DFT results

| formula | space group | case | functional | remark | result |
|---|---|---|---|---|---|
| Si2Zr | Cmcm, orthorhombic | Hf(Zr) | PBEsol on r2SCAN geometries | not checked against measurements | solution energy of Hf relative to bulk Hf and bulk Zr 0.29 eV |
| hydroxylated α-Al2O3 (0001) facet with bridge-bonded OH at a surface concentration of 15.3/nm² | - | C atom (bonded to 2 H and 2 C; one of 2 alike) of intact adsorbed Mg(EtCp)2, coverage 0.73 × 10¹⁴ cm⁻² | r2SCAN ΔSCF on r2SCAN+rVV10 geometries | not checked against measurements; partly dissociated, with a bond stretched by over 18% | core-level C 1s binding-energy shift (relative to C bonded to 2 H and 2 C in gaseous Mg(EtCp)2) -2.38 eV; initial-state part of the C 1s shift (relative to C bonded to 2 H and 2 C in gaseous Mg(EtCp)2) -1.62 eV; final-state (screening) part of the C 1s shift (relative to C bonded to 2 H and 2 C in gaseous Mg(EtCp)2) -0.76 eV |
| zircon-type HfO4Si | - | Mn(Hf), charge -2, spin 5/2, about D2d symmetry, nucleus: Mn with 8 O at 2.17 to 2.42 Å, part of the defect and with the most spin | DD-PBE0 on HSE06 geometries | transition-metal guests' couplings missed their lab check; the orbital term is left out, and may be large | isotropic ⁵⁵Mn HFC a_iso -177 MHz; axial hyperfine constant b(⁵⁵Mn) (A∥ = A_iso + 2b) -1.41 MHz |
| amorphous indium gallium zinc oxide with an atomic ratio of In:Ga:Zn = 3:1:1 | - | pristine structure from quench run 5 | HSE06 ΔSCF on r2SCAN geometries | such values missed their lab check; a learned potential made the glass | change in the mean O 1s − In 3d binding energy difference relative to crystalline In2O3 0.03 eV; avg. O 1s − Ga 2p BE separation shift (sample minus β-Ga2O3 crystal) -0.40 eV; change in the mean O 1s − Zn 2p binding energy difference relative to crystalline ZnO -0.48 eV |
| GaAs(110), with one OH on each top Ga and one H on each top As | - | band of the O-H stretch of hydrogen-bonded OH bonded to Ga (one mode per cell) at the reacting site after the step O-H* + MoO2Cl2 → O-MoO2Cl* + HCl, 1.4 nm² cell | rev-vdW-DF2 | the product may have lower forms | harmonic frequency 3487 1/cm |
| B2Ta | P6/mmm, hexagonal | iron diffusing by the vacancy mechanism, occupying the Ta lattice site, associated with a missing Ta atom | PBEsol on r2SCAN geometries | - | magnetic moment of Fe in the lowest-energy state 0 μ_B |
| clean Si(001)-2×1 | - | band of the wag of GeH2 bonded to Ge (mixed with the wag of H bonded to Ge and Si; the higher in wavenumber of 2 such; one mode per cell) at the reacting site after the step Ge2H6(g) → Ge2H5* + H* (at the two atoms of one dimer (bare Si and bare Ge)), 2.4 nm² cell | rev-vdW-DF2 | not checked against measurements; the product may have lower forms | IIR per cell (E ⊥ surface) 19 km/mol |
| beta-N4Si3 | - | Si(N)-Si(N), charge +1, spin 1/2, on the N site with 3 Si at a mean 1.73 Å and the N site with 3 Si at a mean 1.73 Å, about C3 symmetry, nucleus: Si with 4 Si at 2.20 to 2.43 Å, part of the defect and with the most spin | DD-PBE0 on HSE06 geometries | this charge is never the stable one; the isotropic part lacks core polarization | ²⁹Si isotropic hf coupling (Axx + Ayy + Azz)/3 -35.2 MHz; anisotropic ²⁹Si hyperfine constant b (A∥ = a + 2b) -44.8 MHz |
| a-SiOCN (11 at.% H, Si40O40N18C10H14 supercell) | - | reaction Si-C + CH3OH → Si-OCH3 + H-C of one molecule with one Si-C bond, r(Si–C) = 1.91 Å, one bond selected for low ETS, attacked Si CN = 1 (O) + 3 (C), leaving C CN = 4 (Si), θ(Si–C–Si) = 106°/107°/122° to this bond | r2SCAN+rVV10 | this method missed its lab check on reaction energies; the glass is a bond-switching model | ΔEr with respect to the isolated gas molecule and the empty glass host (exothermic if < 0) 0.12 eV |
| amorphous InGaZnO4 with 6.9 OH per nm² | - | reaction O-SiMe2(NMe2)* + H2O → O-SiMe2(OH)* + HNMe2 (co-reactant's ligand exchange; following O-H* + SiMe2(NMe2)2 → O-SiMe2(NMe2)* + HNMe2; the grafted Si is bonded to one O of the surface), 1.16 nm² cell | r2SCAN+rVV10 | one patch of a glass that a learned potential made | zero-point correction to the activation barrier (from an intermediate) -0.06 eV; ΔZPE‡ relative to the separated reactants 0.09 eV; zero-point correction to the adsorption energy of the unreacted molecule 0.11 eV; ZPE(separated products) − ZPE(separated reactants) 0.16 eV |
| gas-phase dissociative electron attachment e⁻ + Te(NEtMe)2 → Te(NEtMe) + NEtMe⁻ | - | - | ωB97M-V//ωB97X-D3(BJ) | not checked against measurements | Eth (thermochemical, 0 K) 1.14 eV |
| β-ZrF4(100) | - | ligand transfer F* + SiCl4 → Cl* + SiFCl3, which hands Cl to a top Zr atom (originally bonded to 6 F; already with 2 Cl in place of as many F), 1.54 nm² cell | transition-state theory on HSE06-D3(BJ)//r2SCAN+rVV10 | r2SCAN+rVV10 missed its lab check on barriers | log10 r (r in s⁻¹ per free site) from the gas phase at 1 Torr, 150 °C -12.5; log10 r (r in s⁻¹ per free site) from the gas phase at 1 Torr, 250 °C -10.0; log10 r (r in s⁻¹ per free site) from the gas phase at 1 Torr, 350 °C -8.2; log10(k/s⁻¹) from the adsorbed state at 150 °C -7.9; log10(k/s⁻¹) from the adsorbed state at 250 °C -4.1; log10(k/s⁻¹) from the adsorbed state at 350 °C -1.5 |
| In2O3 in the amorphous state | - | O atom (bonded to 3 In; 3.05 Å from the defect) at an O vacancy holding one H (charge +1; as H on metal; the missing O was bonded to 4 In; nearest metals In at 2.0 Å, In at 2.3 Å, In at 2.4 Å, In at 2.8 Å and In at 4.0 Å) | r2SCAN | not checked against measurements; a learned potential made the glass; without the cell's charged background, about 0.2 eV higher per unit of positive charge; with the core hole its sign may differ | initial-state O 1s binding energy relative to the average for oxygen in the defect-free film -0.56 eV; initial-state ΔBE(O 1s) vs. the same atom without the defect 0.07 eV |
| Sr/Nb co-doped tetragonal Hf0.5Zr0.5O2 (P42/nmc) with 6.25% Sr and 12.5% Nb on the cation sites | - | zero external stress, random alloy modelled by one Hf13Zr13Nb4Sr2O64 SQS | r2SCAN+rVV10 | the tetragonal cell is distorted, and is tetragonal only on average | mean atomic charge of Nb from Bader analysis 2.86 e; mean atomic charge of Hf from Bader analysis 2.73 e; mean atomic charge of Zr from Bader analysis 2.69 e; mean atomic charge of Sr from Bader analysis 1.60 e; mean atomic charge of O from Bader analysis -1.33 e |
| the reaction CoCp(CO)2* → Co(CO)2* + (Cp)* on Co/Si-terminated CoSi(100) precovered with 6.4 Cl per nm² | - | 1.56 nm² cell | r2SCAN+rVV10//rev-vdW-DF2 | the same calculation in rev-vdW-DF2 missed its lab check on clean surfaces' barriers; the surface itself rearranges; the energy of spin polarization is rev-vdW-DF2's; the layer rearranges into a higher form than its reference, and a lower one may exist; any barrier to entering the layer is left out; DFT didn't follow the whole path; the slab's lower magnetic state isn't used | transition-state level on the energy profile, with the gas-phase reactant as zero 0.31 eV |
| TiSi2O6 in the amorphous state | - | one He atom | rev-vdW-DF2 on r2SCAN+rVV10 geometries | not checked against measurements; a learned potential made the glass; in some cells counted from a lower form of the glass | insertion energy at the most favorable site (from the gas phase, negative when bound, median across 5 cells) -0.05 eV |